Calculated properties

Formula	System	Theory	Remark	Result
gas-phase reaction Ru(thd)2(CO)2 + NH3 → Ru(NH2)(thd)(CO)2 + Hthd	thd: 2,2,6,6-tetramethyl-3,5-heptanedionato	PBE0-D3(BJ)	not checked against measurements	ΔH_298K for the reaction 132.8 kJ/mol; ΔS_rxn at 298 K and 1 bar 68 J/(mol K)
gaseous OsOCl3⁺	triplet, cation of: trichlorooxoosmium	r2SCAN-D4//ωB97X-D3(BJ)	the singlet is spin-contaminated, so the true gap is probably about twice this	ΔE_elec(singlet − triplet) 0.18 eV
amorphous InGaZnO4 of low density (5.24 g/cm³)	Ga atom (bonded to 4 O; 2.54 Å from the defect) at interstitial H (charge -1; as a hydroxyl; nearest metals Zn at 2.5 Å, Ga at 2.5 Å, In at 2.6 Å, In at 2.7 Å and Zn at 3.0 Å)	LAK on r2SCAN geometries	such values missed their lab check; a learned potential made the glass; metals trap two of the electrons, and in HSE06 such forms are almost never as stable as charge +1; includes a lasting rearrangement of the glass	quadrupole interaction constant C_Q of the ⁷¹Ga nucleus -22.3 MHz
non-crystalline In–Ga–Zn oxide with [In]:[Ga]:[Zn] = 2:1:1	In atom (bonded to 5 O; 3.99 Å from the defect) at an O vacancy holding one H (charge -1; as H on metal; the missing O was bonded to 3 In and 1 Zn; nearest metals In at 2.0 Å, In at 2.1 Å, Zn at 2.3 Å, In at 2.5 Å and Zn at 3.3 Å)	HSE06 on r2SCAN geometries	such values missed their lab check, which had only other elements; a learned potential made the glass; it may ionize in a larger cell; metals trap two of the electrons, and in HSE06 such forms are almost never as stable as charge +1; includes a lasting rearrangement of the glass	C_Q (e²qQ/h) of ¹¹⁵In 212 MHz
gaseous BiMe2(OiPr)	-	PBE0-D3(BJ)	-	d_min(Bi-C), central atom to ligand 2.232 angstrom; longest Bi-C bond length, centre to ligand 2.243 angstrom; d(Bi-O), centre to ligand 2.085 angstrom; IAO partial charge of the central Bi atom 0.97 e; net atomic charge of the central bismuth atom by Bader partitioning 1.22 e
anatase TiO2 with 1 Dy for Ti and 1 Ta for Ti in 8 formula units	lowest arrangement found, stress-free, space group P1, the ideal anatase cell's axes a ≤ b	PBEsol on r2SCAN+rVV10 geometries	not checked against measurements	⟨Z*_aa⟩ of Ti 6.27 e; average Born effective charge of Ti along the b axis 6.19 e; average dynamical effective charge of titanium in the c direction 5.24 e; ⟨Z*_aa⟩ of Dy 3.87 e; average Born effective charge of Dy along the b axis 4.15 e; average dynamical effective charge of dysprosium in the c direction 4.30 e
aqueous conversion of [Cu(C10H12N2O8)]²⁻ (distorted octahedral, doublet, ligand bound by 2 amine N and 4 carboxyl O) to [Cu(C10H12N2O8)(H2O)]²⁻ (octahedral, doublet, ligand bound by 2 amine N and 3 carboxyl O)	balanced by liquid water; ligand, in any protonation state: ethylenediaminetetraacetate	LC-ωPBE-D3(BJ)/SMD//B3LYP-D4 with no outer waters	not checked against measurements	standard Gibbs energy change at 25 °C 14.7 kJ/mol
perovskite SrTiO3	(001) film clamped to the lattice of BaSnO3, space group Ima2, pseudocubic axes a ≤ b	DFT (LDA)	the same calculation in r2SCAN+rVV10 missed its lab check; the cell is polar, so this may be a frozen ferroelectric's response; r2SCAN+rVV10 missed a lab check of how strain shifts anatase's soft mode; omits the quantum motion that keeps real SrTiO3 non-polar	soft-mode frequency along the a axis 89 cm⁻¹; frequency of the b-polarised soft phonon 89 cm⁻¹; soft-mode frequency along the c axis 72 cm⁻¹; soft-mode share of the a-axis lattice permittivity 0.25; relative contribution of the soft mode to the lattice dielectric constant along b 0.25; fraction of the c-axis ionic permittivity due to the soft mode 0.18